DFT results

Within PET-OMat-S (machine-learned potential), a substitutional Al impurity at the Pt site in Ga₄Zn₃PtBa₂ (P4̄m2, no. 115) (substituted fraction x = 1/4) is found to have a substitution energy E_sub of 0.83 eV.